1. HfMoCo2Si2 in Pmc2_1, under biaxial strain of +1.5% in the (001) plane: PET-MAD-S 1.6 (machine-learned potential) energy relative to the unstrained cell 6.533 meV/atom, mean in-plane stress, positive in tension 5.203 GPa
2. PbAl2ZrO6 in R32, in the unit cell of BaAl2ZrO6: r²SCAN electron effective mass 1.38 m_e
3. ZrTaTi2Si4 in Cmmm: PBEsol density of states within about 0.2 eV of the Fermi level 0.576 states/eV per atom
4. SnGeO4 in Cmmm, -3% uniaxial strain along [001]: PBE energy relative to the unstrained cell 9.647 meV/atom, uniaxial stress, positive in tension -9.274 GPa
5. Ce2NbVO8 in I-4: SevenNet-0 (machine-learned potential) lowest optical phonon at the zone centre (negative if imaginary) 36.13 cm⁻¹
6. aluminum arsenide (AlAs), under biaxial strain of -1% in the (001) plane: GW (G0W0 from PBE) calculated band gap 2.01 eV [experiment: unstrained AlAs (F-43m): band gap = 2.2 eV (0 K)]
7. Cd2STe in P3m1, under biaxial strain of +4.5% in the (0001) plane: PBEsol energy relative to the unstrained cell 26.52 meV/atom, mean in-plane stress, positive in tension 3.204 GPa
8. VPtNi in Imm2, ε_[100] = +2%, uniaxial: PBEsol longest distance from V to its first shell of neighbours 2.731 Å, mean transverse strain -0.636 %
9. Ti3W3Al2C4 in P3m1: PBE volume 12.3 Å³/atom
10. Pt2STe, sheet, uniaxial strain of +1% parallel to the shortest primitive vector: WC density of states within about 0.2 eV of the Fermi level 0.558 states/eV per atom
11. IrAsI, sheet, both in-plane lattice constants changed by -1.5%: LDA mean distance to the nearest neighbour 2.520 Å, height between the outermost atoms 2.879 Å, shortest distance from As to its first shell of neighbours 2.379 Å, longest distance from As to its first shell of neighbours 2.379 Å
12. Ga2AlSbAs2 in I-4m2: PET-MAD-S 1.6 (machine-learned potential) elastic constant C44 48.87 GPa, Poisson's ratio (Hill average) 0.248, Vickers hardness (empirical estimate) 5.657 GPa, longitudinal speed of sound in a polycrystal 4.783 km/s, transverse speed of sound in a polycrystal 2.768 km/s, elastic Debye temperature 313.7 K